Crystal, Space group, Theory, "abs. cross section per particle volume (small sphere in water, 400–700 nm) [μm²/μm³]", "abs. cross section per particle volume (small sphere in water, 700–1350 nm) [μm²/μm³]"
V6Ge2P, P-62m, r²SCAN, 12, 3.1
S8Sc5Y3, "R-3m, no. 166", r²SCAN, 61, 3.0
As3BaPd5, "Cmcm, no. 63", r²SCAN, 22, 5.9
CaPPd3, "P4/nmm, no. 129", r²SCAN, 18, 5.7
Ga12PtTb4, "Im-3m, no. 229", r²SCAN, 11, 3.7
Al5FeZr, "P4/mmm, no. 123", r²SCAN, 14, 5.8
Sn7Zr10, "P-31m, no. 162", r²SCAN, 15, 5.6
Eu2Li6P5, "I4/mmm, no. 139", r²SCAN, 8.1, 6.3
SbTa, "P4/nmm, no. 129", r2SCAN+rVV10, 11, 4.5
Cu2EuSi2, "I4/mmm, no. 139", r²SCAN, 20, 8.4
C2SSc6Se3, "C2/m, no. 12", r²SCAN, 9.7, 11
Y5BiSe4, C2/m, r2SCAN+rVV10, 24, 17
Fe2NiPt3, Cmmm, r²SCAN, 11, 4.2
Fe7Zn, "I4/mmm, no. 139", r²SCAN, 16, 5.4
GaMg4Rh, "C2/c, no. 15", r²SCAN, 16, 3.1
Ba3ScTe2O9, P-3m1, r²SCAN, 5.1, 1.8
Al6Re, "Cmcm, no. 63", r²SCAN, 7.5, 3.4
BaCa4Ge3, "P4/mmm, no. 123", r²SCAN, 12, 3.8
Ir2Si4Y3, "C2/m, no. 12", r²SCAN, 14, 6.1
Ga2MgZr, "P4/mmm, no. 123", r²SCAN, 11, 6.2
Sc4Zr, "I4/m, no. 87", r²SCAN, 22, 6.0
Ga4InRhY, "P4/mmm, no. 123", r²SCAN, 13, 5.5
Rh3PtB2, Pm, r²SCAN, 18, 4.5
CaSc4Cu5, P4/mmm, r²SCAN, 29, 8.4